Calculated properties

Formula	Space group	System	Theory	Remark	Result
m-HfO2	-	oxygen monovacancy (V_O), on the O site with 4 Hf neighbours at a mean 2.20 Å, net spin 1 μB at charge +1 and 0 μB at charge 0, in a metastable form at charge +1	DD-r²SCAN	such values missed their lab check	Eem for electron capture at q = +1 (vertical, if radiative) 1.37 eV; vertical electron photoionization energy of the defect in charge state 0 3.42 eV
α-quartz SiO2	-	nitrogen substituting for oxygen (N_O), net spin 1 μB at charge 0 and 0 μB at charge -1	HSE06 hybrid DFT	such energies were too low in their lab check	Eem for electron capture at q = 0 (vertical, if radiative) 2.73 eV; vertical electron photoionization energy of the defect in charge state -1 5.38 eV; vertical PL energy, valence band hole captured by the defect at q = -1 2.45 eV; vertical optical ionization energy, hole to the valence band, initial charge state 0 5.10 eV
Si	-	copper substitutional (Cu_Si), net spin 0 μB at charge -1 and 1 μB at charge -2	HISS	the spin is unsure; a lower electronic state was found; such values missed their lab check	Eem for electron capture at q = -1 (vertical, if radiative) 0.20 eV; vertical electron photoionization energy of the defect in charge state -2 0.56 eV; vertical PL energy, valence band hole captured by the defect at q = -2 0.86 eV; vertical optical ionization energy, hole to the valence band, initial charge state -1 1.23 eV
monoclinic ZrO2	P21/c	Si on Zr's site, net spin 1 μB at charge +1 and 0 μB at charge 0, in a metastable form at charge +1	DD-r²SCAN	such values missed their lab check	Eem for electron capture at q = +1 (vertical, if radiative) 3.37 eV
beta-Si3N4	P63/m	Y on Si's site, net spin 1 μB at charge 0 and 0 μB at charge -1	r2SCAN meta-GGA	such energies were too low in their lab check	Eem for electron capture at q = 0 (vertical, if radiative) 4.18 eV; vertical optical ionization energy, hole to the valence band, initial charge state 0 0.81 eV
4H-SiC	-	complex of a silicon monovacancy and fluorine substituting for carbon (V_Si–F_C), on the hexagonal site of Si and the quasi-cubic site of C, net spin 2 μB at charge +1 and 1 μB at charge 0, in a metastable form at charge 0	HISS	such values missed their lab check	Eem for electron capture at q = +1 (vertical, if radiative) 1.15 eV; vertical electron photoionization energy of the defect in charge state 0 2.01 eV; vertical PL energy, valence band hole captured by the defect at q = 0 1.67 eV; vertical optical ionization energy, hole to the valence band, initial charge state +1 2.53 eV
beta-Ga2O3	C2/m	vacancy of Ga, on the Ga site with 4 O neighbours at a mean 1.84 Å, net spin 2 μB at charge -1 and 1 μB at charge -2, in a metastable form at charge -2	HSE06 hybrid DFT	one charge is never the lowest (negative U); the host also self-traps holes; such energies were too low in their lab check	vertical PL energy, valence band hole captured by the defect at q = -2 0.97 eV; vertical optical ionization energy, hole to the valence band, initial charge state -1 3.46 eV
wurtzite GaN	P63mc	Ge on N's site, net spin 1 μB at charge +4 and 2 μB at charge +3, in a metastable form at charge +4	r2SCAN meta-GGA	it has rearranged away from the named sites; one charge is never the lowest (negative U); the same atoms are lower as another defect; the spin is unsure; a lower electronic state was found; one charge would lose its carrier to a band; such energies were too low in their lab check	Eem for electron capture at q = +4 (vertical, if radiative) 0.92 eV; vertical optical ionization energy, hole to the valence band, initial charge state +4 1.45 eV
Ga1 In1 O4 Zn1	P2/m	nitrogen substituting for oxygen (N_O), with its cations ordered, on the O site with 2 Ga + 2 Zn neighbours at a mean 1.99 Å, net spin 2 μB at charge +1 and 1 μB at charge 0, in a metastable form at charge 0	DD-r²SCAN	one charge is never the lowest (negative U); such values missed their lab check	Eem for electron capture at q = +1 (vertical, if radiative) 1.74 eV; vertical electron photoionization energy of the defect in charge state 0 3.55 eV; vertical PL energy, valence band hole captured by the defect at q = 0 0.53 eV; vertical optical ionization energy, hole to the valence band, initial charge state +1 2.35 eV
α-Al2O3	R-3c	iron substituting for aluminum (Fe_Al), net spin 2 μB at charge +1 and 3 μB at charge 0, in a metastable form at charge 0	HISS	a lower electronic state was found; such values missed their lab check	Eem for electron capture at q = +1 (vertical, if radiative) 5.69 eV; vertical electron photoionization energy of the defect in charge state 0 8.55 eV; vertical PL energy, valence band hole captured by the defect at q = 0 0.89 eV; vertical optical ionization energy, hole to the valence band, initial charge state +1 3.75 eV
Al1 N1	-	complex of an aluminum monovacancy and yttrium substituting for aluminum (V_Al–Y_Al), net spin 2 μB at charge +1 and 3 μB at charge 0, in a metastable form at charge +1	r2SCAN meta-GGA	the same atoms are lower as another defect; may be a broken-symmetry spin state; the spin is unsure; such energies were too low in their lab check	Eem for electron capture at q = +1 (vertical, if radiative) 4.10 eV; vertical optical ionization energy, hole to the valence band, initial charge state +1 0.81 eV